- Mg3Hf2NbN6 (C2/m, #12): DFT-r2SCAN C44 134 GPa, C55 175 GPa, C66 169 GPa, C15 -3.1 GPa, C25 14.3 GPa, C35 38.8 GPa
- La2Pd6Au (P-3m1, #164): DFT-r2SCAN La 5d electron count per atom (filled states) 1.9, barycentre of the filled part of the La 5d band referenced to the Fermi energy -2.68 eV, La 4f electron count per atom (filled states) 0.2, barycentre of the filled part of the La 4f band referenced to the Fermi energy -2.13 eV, Pd 4d electron count per atom (filled states) 9.3, barycentre of the filled part of the Pd 4d band referenced to the Fermi energy -2.53 eV
- TcRu3 (P63/mmc, #194), ruthenium-99 Mössbauer spectra: DFT-r2SCAN Ru isomer shift relative to Ru metal 0.05 mm/s, electric quadrupole interaction parameter eQV_zz for ruthenium -0.17 mm/s, principal EFG component V_zz at the Ru site -2.24 ×10²¹ V/m², (V_xx − V_yy)/V_zz at the Ru site 0.13
- Li3CoGa3O8 (R-3m, #166): r²SCAN+U atomic volume 9.2 A^3/atom
- SrGa2Br4 (C2/m): r²SCAN+rVV10 shifted to the HSE06 gap refractive index at 589 nm for light polarized at 31° to a 2.18, index of refraction at 589 nm for light polarized 18° from the c-axis 2.35, refractive index for 589 nm light polarised parallel to the b-axis 2.58
- KGaGe2F8 (P-1, #2): DFT-r2SCAN r2SCAN band gap before spin-orbit correction 4.50 eV
- CdGa2SiO6 (C2/c, #15): DFT-r2SCAN effective electron mass at 10° to the ab-plane normal 0.34 m_e, electron effective mass along b 0.36 m_e, effective mass of electrons at an angle of 10° to the crystallographic a axis 0.39 m_e
- Zr6Zn5Ga (Immm, #71): DFT-r2SCAN mean net atomic charge of Zr from Bader analysis 1.08 e, mean net atomic charge of Zn from Bader analysis -1.03 e, mean net atomic charge of Ga from Bader analysis -1.34 e
- Ag2NiF6 (P42/mnm, #136): DFT-r2SCAN average spin moment per Ag atom including induced moments 0.84 μ_B, average spin moment per Ni atom including induced moments 1.67 μ_B
- Sc3HfGeSi7 (Pmm2, #25): DFT-r2SCAN C44 89.1 GPa, C55 99.6 GPa, C66 115 GPa
- Cs2ThTe3 (C2/m, #12): r²SCAN+rVV10 E_above_hull 0.0 meV/atom, cohesive energy per atom 4.04 eV atom⁻¹, density 5.42 g cm⁻³, SOC-corrected formation energy -1.464 eV atom⁻¹
- ordered RbI0.8Br0.2 (Immm, #71): r²SCAN shifted to the HSE06 gap + spin-orbit coupling optical absorption edge at 1 μm⁻¹ (direct transitions only) 4.67 eV, calculated energy difference ΔE (absorption onset minus band gap) 0.05 eV, optical absorption edge at 10 μm⁻¹ (direct transitions only) 5.65 eV, 589 nm absorption coefficient due to k-conserving transitions 0.00 per μm, maximum theoretical PV efficiency for a 0.5-micrometer-thick absorber (direct absorption only) 0.0 %